Calculated properties

Pb4 Se1 Sn1 Te4 [C2/m], uniaxial strain ∥ [001]: +2%, transverse dimensions constant; MACE-MPA-0 (machine-learned potential); E_strain 2.345 meV per atom; σ_uniaxial (tensile > 0) 1.109 GPa
B4 MgSe, +2% biaxial strain parallel to (0001); PBEsol+D3(BJ); E_strain 4.186 meV per atom; mean in-plane stress σ_∥ (positive = tensile) 1.304 GPa
As4 B1 Ga2 In1 [R3m], -1.6% biaxial strain parallel to (0001); hybrid DFT (HSE06); E_strain 5.638 meV per atom; mean in-plane stress σ_∥ (positive = tensile) -2.654 GPa
Sn5GeSi4C2 [Cm], -2% biaxial strain in the (001) plane; hybrid DFT (HSE06); E_strain 11.15 meV per atom; mean in-plane stress σ_∥ (positive = tensile) -4.232 GPa
C1 Ge3 Si2 Sn2 [Amm2], uniaxially strained by -3% along [001]; DFT (r2SCAN); E_strain 5.514 meV per atom; σ_uniaxial (tensile > 0) -2.604 GPa
Ga1 In1 O4 Zn1 [R3m], uniaxially strained by +0.75% along [1-100]; DFT (r2SCAN); E_strain 0.340 meV per atom; σ_uniaxial (tensile > 0) 1.247 GPa
ZnSnF6 [R-3], +1.5% biaxial strain in the (0001) plane; DFT (r2SCAN); E_strain 0.485 meV per atom; mean in-plane stress σ_∥ (positive = tensile) 0.375 GPa
epsilon-Bi2O3, +1.5% biaxial strain parallel to (100); MACE-MPA-0 (machine-learned potential) (remark: doubtful: it relaxed to a cell whose proportions differ from the given one's by over 8%); E_strain 2.215 meV per atom; mean in-plane stress σ_∥ (positive = tensile) 1.139 GPa
NbNi4Ga [C2/m], -2% biaxial strain in the (010) plane; SevenNet-0 (machine-learned potential); E_strain 3.974 meV per atom; mean in-plane stress σ_∥ (positive = tensile) -2.634 GPa
WC-type MoC, (0001) biaxial strain, ε_∥ = +2%, ε_⊥ = 0; PET-OMAD-S (machine-learned potential); E_strain 17.63 meV per atom; mean in-plane stress σ_∥ (positive = tensile) 13.36 GPa
Ba2LaNbO6 [C2/m], +1% uniaxial strain along [010]; DFT-PBEsol; E_strain 0.669 meV per atom; σ_uniaxial (tensile > 0) 1.346 GPa
hexagonal delafossite ScCuO2, uniaxially strained by +2% along [0001]; DFT-PBEsol; E_strain 4.802 meV per atom; σ_uniaxial (tensile > 0) 6.194 GPa